| compound | space group | case | method | remark | isotropic hyperfine coupling constant a_iso for ¹¹⁵In [MHz] | axial hyperfine parameter b for indium-115 (with A∥ = a + 2b) [MHz] |
|---|---|---|---|---|---|---|
| bixbyite indium sesquioxide | Ia-3 | O–Ti defect pair (O(i)–Ti(In)), charge 0, spin 1/2, on the In site with 6 O at a mean 2.19 Å, about C1 symmetry, nucleus: In with 6 O at 2.13 to 2.21 Å, 2.15 Å from the atom with the most spin | HSE06 | this charge is never the stable one; the isotropic part lacks core polarization | -49.7 | -1.50 |